DFT results

interstitial C at the (101) twin boundary in MnP-type NiSi (most stable interstitial site, one solute atom per 1.01 nm²) was studied in r2SCAN (remark: not checked against measurements), where its interstitial segregation energy with respect to bulk NiSi (negative if segregation is exothermic) equals -1.35 eV.